DFT results

We ran DFT-r2SCAN on an O atom (bonded to 2 Ga and 1 Zn; 3.34 Å from the defect) at interstitial H (charge +1; as a hydroxyl; nearest metals In at 2.4 Å, In at 2.6 Å, Ga at 2.9 Å, Ga at 3.0 Å and Zn at 3.2 Å) in low-density non-crystalline InGaZnO$_{4}$ (mass density 5.24 g/cm³) (remark: such values missed their lab check; a learned potential made the glass) and found that its ¹⁷O quadrupolar coupling constant C_Q is -4.81 MHz and its asymmetry parameter of the nuclear quadrupole interaction is 0.85.